First-principles data

Within r²SCAN, In-site Zr (ZrIn) in ZnInGaO₄ (space group R3m) (ordered host, defect in charge state +1) is found to have a d_Zr–O (3 nearest O) of 2.11 Å, a force constant k of the Zr–O stretch (3 nearest O atoms) of 5.9 eV/Å², a zirconium–oxygen separation for the 4th to 6th closest neighbouring oxygen atoms of 2.18 Å, a k_stretch(Zr–O) for the 4th–6th nearest O of 2.6 eV/Å², an interatomic distance r(Zr–O) to the 7th closest O atom of 2.60 Å and a Zr–O stretching force constant for the 7th nearest O atom of -2.2 eV/Å². H interstitial in amorphous In-Ga-Zn-O (In:Ga:Zn = 1:4:1) was studied in r²SCAN (remark: a learned potential made the glass; not checked against measurements; the RPA puts such levels lower in energy; some of its traps are shallow in r2SCAN, and may ionise in a larger cell), where its standard deviation over samples of the +1/-1 occupancy level, each charge at its most stable site equals 0.12 eV. the aqueous In(OH)F(H₂O)-OIn(OH)₂(H₂O) + OH⁻ reaction (In–O cleavage, In₂O₃ cluster model) (3 extra explicit H2O, [etchant] = 1 M, hydrolysis pathway) was studied in ωB97M-V/C-PCM//B3LYP-D4 (remark: this method missed its lab check; includes the metal's uptake of water; the metal may hold too few waters; forms with a further bridge, which can be much lower, were left out), where its ΔGRC relative to isolated reactants (T = 25 °C) equals -127.0 kJ mol⁻¹, its transition-state Gibbs energy with respect to the separated reactants (In–O scission, 25 °C) equals -89.4 kJ mol⁻¹ and its free energy of the product complex with respect to the isolated reactants at 25 °C equals -92.0 kJ mol⁻¹. Within r²SCAN, N on the Ga site (NGa) in GaN (minimum-energy configuration at every charge state) (remark: not checked against measurements) is found to have a defect relaxation volume in charge state +2 at EF = E_VBM of 0.2 Å^3, a ΔV_rel (q = +2, EF = EC) of 11.6 Å^3, a strain derivative of the defect formation energy, dE_f/dε, for biaxial tension in the (001) plane, q = +2, EF at the VBM of -134 meV/%, a strain derivative of the defect formation energy for uniaxial stress along [100] (tensile strain positive), charge state +2, EF at the VBM, minimum over defect orientations of -95 meV/% and a max ∂E_form/∂ε for [100] uniaxial stress, tension positive, maximum taken over orientations, charge state q = +2, εF = VBM of 55 meV/%. Within RPBE//rev-vdW-DF2, the reaction Rh(acac)3(g) + 12 O2(g) → Rh(s) + 15 CO2(g) + 21/2 H2(g) (acac: acetylacetonate) (remark: this method missed its lab check, putting depositions too far uphill) is found to have an electronic energy change of the reaction, ΔE of -46.03 eV, a Gibbs reaction energy at 200 °C, all gases at 1 bar each of -55.05 eV, a Gibbs reaction energy at 300 °C, all gases at 1 bar each of -56.55 eV and a Gibbs reaction energy at 400 °C, all gases at 1 bar each of -58.09 eV. Within r2SCAN with HSE06 band edges, In-site Ta (TaIn) in InAl₇N₈ (space group Cm) (ordered alloy, Ta and In chemical potentials of -3.05 and 0 eV, respectively, referenced to the pure elements) (remark: not checked against measurements) is found to have a charge-state +2 formation energy (EF at the VB maximum) of -3.55 eV, a charge-state +1 formation energy (EF at the VB maximum) of -0.08 eV, a charge-state 0 formation energy (EF at the VB maximum) of 4.11 eV, a charge-state -1 formation energy (EF at the VB maximum) of 8.73 eV, a charge-state -2 formation energy (EF at the VB maximum) of 14.04 eV and a defect formation energy at mid-gap of 0.98 eV. Within LAK with a full core hole on r2SCAN geometries, an O atom (of a hydroxyl; neighbours In at 2.28 Å (which has 6 O), In at 2.30 Å (6 O), In at 2.31 Å (6 O); H at 0.977 Å; 0.98 Å from the defect) at interstitial H (charge +1; as a hydroxyl; nearest metals In at 2.6 Å, Zn at 2.7 Å, In at 2.7 Å, Ga at 2.7 Å and In at 2.8 Å) in amorphous In-Ga-Zn oxide (In:Ga:Zn = 3:1:1) (remark: such values missed their lab check; a learned potential made the glass) is found to have an O K-edge XANES onset shift (same atom, with defect minus without) of 1.73 eV and an O K-edge XAS centroid shift vs. the same atom in the defect-free structure of 0.72 eV. The etch step (*Si)Si(OH)3 + HCl(g) → *SiH + SiCl(OH)3(g) (HCl breaking the last Si-Si back bond) on Si(111) surface with each topmost Si atom bonded to one H atom (lateral cell size: 1.15 nm²) was studied in r2SCAN+rVV10, where its change in the slab's outward dipole per simulation cell on going from the unreacted surface to the saddle point equals -0.29 e Å, its Hirshfeld charge of the reacting Cl in the TS equals -0.19 e, its Hirshfeld charge of the reacting H in the TS equals -0.01 e and its Δμ⊥ per cell (outward positive, post-step minus pre-step surface, any gas product gone) equals -0.03 e Å.